First-principles data

RPBE on r2SCAN geometries gives substitutional Hf on the Nb site in amorphous Ni60Nb40 (arithmetic mean over sites) (remark: not checked against measurements; a learned potential made the glass; only 2 sites gave a value; sites were chosen for an easy hop of the host's atom) an energy gained on bringing a Nb vacancy from far away to a neighbouring site of 0.12 eV and a barrier to jump into a neighbouring Nb vacancy of 0.53 eV.